hcp Ru (10-13)[1-210] symmetric tilt grain boundary containing Mg, 0.67 nm² per solute atom / DFT-r2SCAN (remark: not checked against measurements; the host has moments that may be an artifact) / surface segregation energy from a substitutional site in bulk Ru, solute at its most stable site on either fracture surface (negative if bound) -2.13 eV
Ni at the Ru(0001)/O-terminated α-quartz SiO2(0001) coincidence interface, interfacial solute density of one atom per 0.82 nm², 13:4 surface cells in coincidence at 13.9°, SiO2 side strained by -0.9% and -0.9% / DFT-r2SCAN (remark: not checked against measurements; an idealized interface, with no sites tried inside the SiO2; the fracture surfaces are metastable; the bare oxygen-rich face may have a lower form) / E_seg,FS (solute, bulk Ru substitutional site to Ru fracture surface, negative if bound) -0.50 eV
interfacial Co in the Ru(0001)/Ti(0001) coincidence cell, one impurity atom per 1.01 nm², near-coincidence match of 16:13 surface cells, in-plane rotation 13.9°, misfit accommodated by straining the titanium 2.2% and 2.2% / DFT-r2SCAN (remark: not checked against measurements; an idealized interface, with no sites tried inside the Ti; the conductor would break within itself first) / free-surface segregation energy E_seg (substitutional site in bulk Ru → Ti fracture surface, negative if bound) -0.34 eV